Computed values

[optB88-vdW] barium monosilicide in Cmcm, #63: density of states within about 0.2 eV of the Fermi energy = 0.325 states/eV per atom
[MACE-MPA-0 (machine-learned potential)] Cr3VCN in Imm2 (remark: without LO-TO splitting): ω_max(Γ) = 636 cm-1
[hybrid DFT (HSE06)] CdBa₂F₆ in P-3m1, #164: calculated lowest direct bandgap = 7.168 eV
[DFT-PBEsol] NbVC in R3m, #160 (remark: without LO-TO splitting): ω_max(Γ) = 689 cm-1